First-principles data

Calculations on a surface W atom (bonded to 10 W, and to 2 C of the adsorbate; level with the adsorbate-free surface's top heavy atom) beside the adsorbed product of the step W(CO)5* → W(CO)4* + CO* (earlier: W(CO)6 dissociates at its bond to CO) on pristine W(110) (adsorbate coverage of 0.88 per nm²) with r2SCAN+rVV10 (remark: the product may have lower forms) yield a W-W bond length (min) of 2.67 Å, a longest W–W bond length of 3.30 Å, a d_min(W_surf–C_ads) of 2.12 Å and a longest surface–adsorbate W–C bond of 2.45 Å.